Calculated properties

Within DFT-PBEsol, a neutral Na-on-Lu antisite in Na3CaLuSe4 (P-43m) (36-atom cell) is found to have a mean outward shift of the defect site's first shell of neighbours of 0.431 Å and a largest shift of a host atom of 0.431 Å.
Within DFT-r2SCAN, a neutral missing Bi atom (VBi) in anti-ThCr2Si2-type BiLa₂O₂ (periodic cell with 25 atoms) is found to have a mean outward shift of the defect site's first shell of neighbours of -0.036 Å and a largest shift of a host atom of 0.155 Å.
A neutral missing Pd atom (VPd) (4-fold site) in Pd₂SrAs₂ (P4/nmm) (periodic cell with 30 atoms) was studied in DFT-PBE, where its mean outward shift of the defect site's first shell of neighbours equals 0.044 Å and its largest shift of a host atom equals 0.092 Å.
A neutral P-on-N antisite in Mg3NP (Pnma) (40-atom cell) was studied in DFT-PBE, where its mean outward shift of the defect site's first shell of neighbours equals 0.219 Å and its largest shift of a host atom equals 0.327 Å.
A neutral Si vacancy in TiTaSi2 (P-6m2) (36-atom cell) was studied in DFT-PBEsol, where its mean outward shift of the defect site's first shell of neighbours equals -0.120 Å and its largest shift of a host atom equals 1.433 Å.
Within DFT (LDA), a neutral Co-on-Ti antisite (CoTi) in Co₄NbTi (F4̄3m) (periodic cell with 24 atoms) is found to have a mean outward shift of the defect site's first shell of neighbours of -0.043 Å and a largest shift of a host atom of 0.171 Å.
Within DFT-PBEsol, a neutral missing In atom (VIn) (next to 2 Ag and 2 As) in In₂Ag₂AsBr (Pmn2₁) (periodic cell with 24 atoms) is found to have a mean outward shift of the defect site's first shell of neighbours of -0.100 Å and a largest shift of a host atom of 0.398 Å.
Within DFT (LDA), a neutral missing Bi atom (VBi) in BiIn₂ (P6₃/mmc) (periodic cell with 36 atoms) is found to have a mean outward shift of the defect site's first shell of neighbours of -0.091 Å and a largest shift of a host atom of 0.213 Å.
Within PBE+D3(BJ), a neutral Se-on-S antisite (SeS) in Ga₃InSe₃S (P3m1) (periodic cell with 32 atoms) is found to have a mean outward shift of the defect site's first shell of neighbours of 0.041 Å and a largest shift of a host atom of 0.041 Å.
Within r2SCAN+rVV10, a neutral missing Mo atom (VMo) in MoTaSe₄ (Cm) (periodic cell with 36 atoms) is found to have a mean outward shift of the defect site's first shell of neighbours of -0.171 Å and a largest shift of a host atom of 0.488 Å.
Within DFT-PBE, a neutral Au-on-Bi antisite (AuBi) in BiAu₂ (Fd3̄m) (periodic cell with 24 atoms) is found to have a mean outward shift of the defect site's first shell of neighbours of -0.053 Å and a largest shift of a host atom of 0.120 Å.
Within DFT-r2SCAN, a neutral K vacancy in perovskite KMgF3 (Pm-3m) (40-atom cell) is found to have a mean outward shift of the defect site's first shell of neighbours of 0.071 Å and a largest shift of a host atom of 0.071 Å.
Within DFT-PBEsol, a neutral Zn vacancy in MgZnO2 (P3m1) (36-atom cell) is found to have a mean outward shift of the defect site's first shell of neighbours of 0.283 Å and a largest shift of a host atom of 0.625 Å.
Within DFT-PBEsol, a neutral missing Au atom (VAu) (next to 7 In and 1 Sn) in SnIn₃Au₂ (R3m) (periodic cell with 24 atoms) is found to have a mean outward shift of the defect site's first shell of neighbours of -0.128 Å and a largest shift of a host atom of 0.162 Å.
A neutral missing Ni atom (VNi) (next to 4 As and 8 Ni) in InNi₆As (P4/mmm) (periodic cell with 32 atoms) was studied in DFT-PBE, where its mean outward shift of the defect site's first shell of neighbours equals -0.036 Å and its largest shift of a host atom equals 0.055 Å.
Within DFT-PBE, a neutral missing O atom (VO) (3-fold site) in Zr₂HfSiO₈ (I4̄) (periodic cell with 24 atoms) is found to have a mean outward shift of the defect site's first shell of neighbours of -0.055 Å and a largest shift of a host atom of 0.131 Å.
A neutral missing O atom (VO) (site 4 of 5) in lanthanum metaphosphate (C222₁) (periodic cell with 26 atoms) was studied in DFT-r2SCAN, where its mean outward shift of the defect site's first shell of neighbours equals -0.179 Å and its largest shift of a host atom equals 0.276 Å.
A neutral missing Mo atom (VMo) in MoGeSi (I4mm) (periodic cell with 27 atoms) was studied in DFT (LDA), where its mean outward shift of the defect site's first shell of neighbours equals -0.018 Å and its largest shift of a host atom equals 0.094 Å.
A neutral K vacancy in KHg2 (Imma) (24-atom cell) was studied in DFT-r2SCAN, where its mean outward shift of the defect site's first shell of neighbours equals -0.044 Å and its largest shift of a host atom equals 0.128 Å.
A neutral Li-on-Zr antisite (LiZr) in ZrHfYLi (P3m1) (periodic cell with 36 atoms) was studied in DFT-PBEsol, where its mean outward shift of the defect site's first shell of neighbours equals -0.024 Å and its largest shift of a host atom equals 0.111 Å.
A neutral missing Ga atom (VGa) (site 2 of 5) in AlGa₅N₆ (Cm) (periodic cell with 36 atoms) was studied in DFT-PBEsol, where its mean outward shift of the defect site's first shell of neighbours equals 0.174 Å and its largest shift of a host atom equals 0.204 Å.
Within DFT-r2SCAN, a neutral missing Cu atom (VCu) in SnCu₄Mg (F4̄3m) (periodic cell with 24 atoms) is found to have a mean outward shift of the defect site's first shell of neighbours of -0.034 Å and a largest shift of a host atom of 0.044 Å.
Within DFT-r2SCAN, a neutral missing Zr atom (VZr) in Zr₃CN (R3c) (periodic cell with 30 atoms) is found to have a mean outward shift of the defect site's first shell of neighbours of 0.175 Å and a largest shift of a host atom of 0.269 Å.
A neutral As-on-Sn antisite in rock-salt SnAs (Fm-3m) (32-atom cell) was studied in DFT-PBEsol, where its mean outward shift of the defect site's first shell of neighbours equals -0.080 Å and its largest shift of a host atom equals 0.080 Å.